hcp Ag (P63/mmc), Nb substituting for Ag, 1 in 36 | mBEEF (remark: doubtful: it includes the strain energy of another functional's geometry) | substitution energy: 1.96 eV
CoPtZn2 (Fm-3m, cubic), copper atom occupying a zinc lattice site (Cu_Zn), 1 in 16 | HSE06 (remark: doubtful: it includes the strain energy of another functional's geometry) | substitution energy: -6.79 eV
aluminium orthophosphate (Cmcm, orthorhombic), arsenic atom occupying a phosphorus lattice site (As_P), 1 in 8 | vdW-DF2 (remark: doubtful: it includes the strain energy of another functional's geometry) | substitution energy: 4.31 eV
alpha-silver gallate (R-3m, rhombohedral), aluminum atom occupying a gallium lattice site (Al_Ga), 1 in 13 | LDA (remark: doubtful: it includes the strain energy of another functional's geometry) | substitution energy: -3.05 eV
WMo3S2Se6 (P-6m2, hexagonal), chlorine atom occupying a sulfur lattice site (Cl_S), 1 in 6 | rev-vdW-DF2 | substitution energy: 1.07 eV
YScN2 (P2/m), P substituting for N (site 2 of 4), 1 in 12 | MACE-MPA-0 (machine-learned potential) | substitution energy: 2.17 eV
Ag2MnSnS4 (I-42m, tetragonal), lead atom occupying a tin lattice site (Pb_Sn), 1 in 4 | PBEsol | substitution energy: 0.62 eV
BaCaMg (I4mm, tetragonal), silver atom occupying a magnesium lattice site (Ag_Mg), 1 in 9 | PET-OMat-S (machine-learned potential) | substitution energy: -0.40 eV